Calculated properties

- gaseous GaH(NH2)2, name: diamidohydridogallium: binary-encounter-Bethe (BEB) theory on Hartree-Fock orbitals with an ωB97M-V threshold (remark: not checked against measurements) total electron-impact ionization cross section at 70 eV 8.38 Å², total electron-impact ionization cross section at 100 eV 8.28 Å², total electron-impact ionization cross section at 200 eV 6.84 Å², total electron-impact ionization cross section at 500 eV 4.26 Å², total electron-impact ionization cross section at 1000 eV 2.69 Å²
- gaseous GeMe(SiH3), name: methyl(silyl)germanium: binary-encounter-Bethe (BEB) theory on Hartree-Fock orbitals with an ωB97M-V threshold (remark: not checked against measurements) total electron-impact ionization cross section at 70 eV 11.5 Å², total electron-impact ionization cross section at 100 eV 10.6 Å², total electron-impact ionization cross section at 200 eV 7.83 Å², total electron-impact ionization cross section at 500 eV 4.33 Å², total electron-impact ionization cross section at 1000 eV 2.56 Å²